Calculated properties

Formula; Symmetry; Functional; Density [g/cm³]; Mean distance to the nearest neighbour [Å]; Lattice constant a [Å]; Lattice constant b [Å]; Lattice constant c [Å]; Mean distance from the In site to its 3 nearest neighbours [Å]
InB₃N₃P; Pmm2; PBE+D3(BJ); 3.732; 1.580; 2.849; 6.469; 5.317; 1.965